{"formula": "tetragonal Cs3InGa8 intermetallic", "sg": "I-4m2, #119", "xc": "hybrid DFT (HSE06)", "calculated electronic band gap [eV]": 0.6}
{"formula": "AlTeBr", "sg": "C2/m", "xc": "hybrid DFT (HSE06)", "calculated electronic band gap [eV]": 2.9}